DFT results

DFT-r2SCAN run on Mg2SnGeP4 [I-4] finished: formation energy = -0.40 eV/atom
DFT-r2SCAN run on ZnMn2Te4 [Fd-3m], (1 1 0) slab finished: surface energy = 0.40 J/m2
r²SCAN+rVV10 run on RbCaAs [P4/nmm] finished: shear modulus = 12 GPa, Young's modulus = 31 GPa
DFT-r2SCAN run on Sc3InO [Pm-3m] finished: redness a* less yellowness b* = -6.8